Computed values

Within DFT-r2SCAN, BiAuCa₄ (P2₁/m, No. 11) is found to have an Au-site Vzz of -23.2 ×10²¹ V/m², an Au quadrupolar asymmetry parameter ηQ of 0.38, an absolute value of the nuclear quadrupole coupling constant of gold of 307 MHz and a highest pure quadrupole resonance frequency of gold of 157 MHz.
SrB12H12 (P31c) (at 300 K) was studied in DFT-r2SCAN, where its four-phonon scattering as a percentage of all scattering of heat-carrying phonons equals 9 and its coherence contribution to lattice thermal conductivity in percent equals 8.
Within r2SCAN + spin-orbit coupling, PtIrFeTa (Pmmm, No. 47) is found to have an Ir orbital moment for magnetization along the b axis of 0.008 μB, a Pt orbital moment for magnetization along the b axis of 0.002 μB, an orbital magnetic moment of tantalum with spins along the a axis of -0.040 μB and an orbital magnetic moment of iron with spins along the a axis of 0.075 μB.
NbYbRa₂O₆ (Fm3̄m, No. 225) was studied in DFT-HSE06, where its computed energy band gap equals 4.5 eV.
The 193Ir Mössbauer spectrum of IrAgO₄ (P1̄, No. 2) was studied in DFT-r2SCAN, where its Ir quadrupole splitting equals 1.26 mm/s, its Ir-site Vzz equals 7.08 ×10²¹ V/m² and its Ir quadrupolar asymmetry parameter ηQ equals 0.99.
Positive charge carriers (holes) in AlTa₃C₂ (P6₃/mmc, No. 194) was studied in r2SCAN + spin-orbit coupling (remark: The undoped crystal's own electrons and holes change the coefficient by 10 μV/K or more up to 10²⁰ per cm³ at 300 K, up to 10²¹ at 600 K and up to 10²¹ at 900 K, and the second set's often at heavier doping and lower temperature too. Those values, of which some even have their sign reversed, hang on the overlap, and on giving electrons and holes the same relaxation time. r2SCAN can close a real gap. HSE06 gives these bands no gap), where its maximum power factor per unit relaxation time (PF/τ) at 300 K equals 12 ×10¹⁰ W/(m K² s), its maximum power factor per unit relaxation time (PF/τ) at 600 K equals 31 ×10¹⁰ W/(m K² s) and its maximum power factor per unit relaxation time (PF/τ) at 900 K equals 29 ×10¹⁰ W/(m K² s).
Within r2SCAN+U+rVV10 shifted to the HSE06 gap, Cs2WBr4F2 (C2/m) is found to have a photon energy at which the direct absorption coefficient reaches 10 μm⁻¹ of 4.18 eV.
Si₂N₂O(100) deposited on Ca₂SiO₄(010) was studied in r2SCAN+rVV10, where its interfacial work of separation equals 2.96 J/m2 and its interface dipole potential equals 1.66 eV.